When CoRu$_2$Sc$_3$Sn$_3$ [No. 189] is calculated with r²SCAN (remark: metallic, and in good metals electrons carry most of the heat), the bulk over shear modulus is 2.44, the longitudinal sound speed is 5.09 km/s, the transverse sound speed is 2.62 km/s, the mean sound speed is 2.93 km/s, the Debye temperature is 333 K and the minimum lattice thermal conductivity is 0.83 W/(m K). We ran r²SCAN on Mn5Al8 [I-43m] (remark: metallic, and in good metals electrons carry most of the heat) and found that its bulk over shear modulus is 1.46, its longitudinal sound speed is 6.74 km/s, its transverse sound speed is 4.03 km/s, its mean sound speed is 4.46 km/s, its Debye temperature is 549 K and its minimum lattice thermal conductivity is 1.4 W/(m K). When Hf$_4$InRu$_5$ [No. 123] is calculated with r²SCAN (remark: metallic, and in good metals electrons carry most of the heat), the bulk over shear modulus is 1.95, the longitudinal sound speed is 5.10 km/s, the transverse sound speed is 2.81 km/s, the mean sound speed is 3.14 km/s, the Debye temperature is 365 K and the minimum lattice thermal conductivity is 0.91 W/(m K). When stannite Cu$_2$SiTe$_4$Zn [No. 121] is calculated with r2SCAN+rVV10, the bulk over shear modulus is 2.14, the longitudinal sound speed is 4.09 km/s, the transverse sound speed is 2.20 km/s, the mean sound speed is 2.45 km/s, the Debye temperature is 246 K and the minimum lattice thermal conductivity is 0.54 W/(m K).